Computed values

## Cu3In3SiSe8 (P-4)
PET-OMAD-S (machine-learned potential) results
remark: without LO-TO splitting
top zone-centre optical mode: 407 cm⁻¹